Computed values

* WRu4Al3 [No. 47]: r2SCAN density of states within about 0.2 eV of the Fermi level 0.391 states/eV per atom
* VAu4 [No. 12]: optB88-vdW net magnetic moment 0.00 μB per atom [experiment: VAu4 (I4/m): saturation moment per atom 0.2 μB (approximate, one of several experimental values)]
* Cd2Hg2ZnTe5 [No. 8]: Stillinger-Weber (force field) lowest optical phonon at the zone centre (negative if imaginary) 43.01 cm⁻¹
* TlAs [P4/nmm]: vdW-DF-cx volume 24.3 Å³ per atom
* TiV5 [No. 12]: RPA@r²SCAN formation energy 0.04 eV per atom
* CaScLi2Ga2 [P-3m1], +3% biaxial strain in the (0001) plane: PET-OMat-S (machine-learned potential) lowest optical phonon at the zone centre (negative if imaginary) 73.52 cm⁻¹
* Hf2Zr3TiN6 [P-62m]: PBEsol+DMFT largest lasting moment of a d shell in the paramagnet 0.100 μB, largest instantaneous moment of a d shell 1.414 μB, mass enhancement of the quasiparticles 1.050
* ScAl2N3 [No. 119], -2.25% uniaxial strain along [100]: RS-DDH calculated band gap 3.79 eV